Simulation summary

Tl₂Sc₂Bi₂S [#139] | PET-OMat-S (machine-learned potential) (remark: doubtful: it includes the strain energy of another functional's geometry) | E_f -0.65 eV atom⁻¹
Ga₇N₂P₂As₃ [#160] | r²SCAN | unit cell dimension a 3.752 Å | lattice parameter c 64.40 Å | crystallographic density Dx 5.093 g/cm³ | average nearest-neighbor distance 2.215 Å | shortest bond length from As to its first coordination sphere 2.361 Å | maximum distance from As to its first-shell neighbors 2.440 Å
C₄H₁₂F₄O₂Se₂Sn₂ [#2], at 2 gigapascals | r2SCAN+D3(BJ) | electron effective mass m* 1.25 m₀
La2YSbAs [Pmc21], on the lattice of La2YSbP | r²SCAN | N(E) within ~0.2 eV of EF 0.906 states/eV per atom